{"formula": "ordered AuIn0.5Al0.5Te2", "sg": "I-42m, tetragonal", "xc": "PET-OMat-S (machine-learned potential)", "highest zone-centre vibration of the computed cell [cm⁻¹]": 284.6}
{"formula": "La6Ru6Zn2Cd", "sg": "Immm, orthorhombic", "xc": "PET-OMat-S (machine-learned potential)", "highest zone-centre vibration of the computed cell [cm⁻¹]": 181.7, "energy of mixing from La2Ru2Zn and La2Ru2Cd in the Immm structure [meV/atom]": 5.422}
{"formula": "Ti3Ag3S8", "sg": "R-3m", "xc": "r²SCAN", "highest zone-centre vibration of the computed cell [cm⁻¹]": 368.5}
{"formula": "Pd3PtIn4", "sg": "Im-3m", "xc": "SevenNet-l3i5 (machine-learned potential)", "highest zone-centre vibration of the computed cell [cm⁻¹]": 146.8, "energy of mixing from PdIn and PtIn in the Pm-3m structure [meV/atom]": 3.787}
{"formula": "ordered Mo1.5W1.5Al4", "sg": "Amm2, orthorhombic", "xc": "PET-MAD-S 1.6 (machine-learned potential)", "highest zone-centre vibration of the computed cell [cm⁻¹]": 349.8}
{"formula": "CsInF3", "sg": "R-3, rhombohedral", "xc": "SevenNet-l3i5 (machine-learned potential)", "highest zone-centre vibration of the computed cell [cm⁻¹]": 424.8}
{"formula": "Hf2PtSe4TeS", "sg": "Cm, monoclinic", "xc": "rev-vdW-DF2", "highest zone-centre vibration of the computed cell [cm⁻¹]": 310.3}
{"formula": "Pb2Cl5F", "sg": "I4mm", "xc": "PET-MAD-S 1.6 (machine-learned potential)", "highest zone-centre vibration of the computed cell [cm⁻¹]": 352.4}
{"formula": "MoSiGe", "sg": "P3212, trigonal", "xc": "PBEsol", "highest zone-centre vibration of the computed cell [cm⁻¹]": 358.9, "median energy of the optical transitions [eV]": 2.424, "energy of mixing from MoSi2 and MoGe2 in the P6222 structure [meV/atom]": 28.00, "shear modulus (Hill average) [GPa]": 136.3, "Young's modulus (Hill average) [GPa]": 333.3, "Poisson's ratio (Hill average)": 0.222}
{"formula": "ordered HgAl3.5In0.5Sb4Te", "sg": "Pm, monoclinic", "xc": "PET-OMAD-S (machine-learned potential)", "highest zone-centre vibration of the computed cell [cm⁻¹]": 324.5, "energy of mixing from HgIn4Sb4Te and HgAl4Sb4Te in the R3m structure [meV/atom]": 2.097}
{"formula": "MnSc2FeO6", "sg": "R-3, rhombohedral", "xc": "CHGNet 0.3.0 (machine-learned potential)", "remark": "not the ground state", "highest zone-centre vibration of the computed cell [cm⁻¹]": 487.4}
{"formula": "BaPbHfZrO6", "sg": "Cm, monoclinic", "xc": "SevenNet-l3i5 (machine-learned potential)", "highest zone-centre vibration of the computed cell [cm⁻¹]": 775.0}
{"formula": "ordered Mg0.5Zn0.5Ge2O5", "sg": "C2, monoclinic", "xc": "rigid-ion Morse (force field)", "highest zone-centre vibration of the computed cell [cm⁻¹]": 951.8, "energy of mixing from MgGe2O5 and ZnGe2O5 in the C2/c structure [meV/atom]": 0.203}
{"formula": "Zr10Ga2Cd3In", "sg": "Fmm2, orthorhombic", "xc": "PET-OMat-S (machine-learned potential)", "highest zone-centre vibration of the computed cell [cm⁻¹]": 208.9, "energy of mixing from Zr5GaCd2 and Zr5GaIn2 in the I4/mcm structure [meV/atom]": 0.050}
{"formula": "Al4B2N2As3P", "sg": "P1, triclinic", "xc": "PBEsol", "highest zone-centre vibration of the computed cell [cm⁻¹]": 888.3, "energy of mixing from Al2BNP2 and Al2BNAs2 in the Cm structure [meV/atom]": 0.003}
{"formula": "ordered Al1.5Ga0.5SiO5", "sg": "Cm, monoclinic", "xc": "r²SCAN", "highest zone-centre vibration of the computed cell [cm⁻¹]": 985.5, "energy of mixing from Al2SiO5 and Ga2SiO5 in the Cmcm structure [meV/atom]": 5.134}